{"compound": "NaPtGa2", "space_group": "R-3m", "system": "(0001) surface", "method": "r2SCAN+rVV10", "surface energy [J m-2]": 0.20}
{"compound": "CuBe₃CoO₅(11-23)", "space_group": "P6₃mc", "system": "nonmagnetic calculation", "method": "r2SCAN+U", "remark": "may be polar", "surface energy [J m-2]": 2.16}